## HZO (HfZrO4) [P-1], cobalt substitutional on zirconium (Co_Zr), an ordered alloy
r²SCAN results
μ_Co in the PAW sphere at defect charge state q = -2: 2.69 μ_B
μ_Co in the PAW sphere at defect charge state q = -3: 2.03 μ_B